Computed values

r2SCAN molecular dynamics predicts that the recoil ejection of Si from the surface of bare NiSi(010), in the setting Pnma, whose b is the shortest axis (kick 25° from the outward normal at a random open azimuth to the Si atom, which has 4 Si-Ni and 1 Si-Si bonds to the surface and lies 0.01 Å below the highest atom, 1.13 nm² cell at 0 K) (remark: not checked against measurements) has an estimated outward kinetic energy of the ejected Si atom after a recoil of 9.137 eV of 0.42 eV and an estimated outward kinetic energy of the ejected Si atom after a recoil of 9.856 eV of 1.11 eV.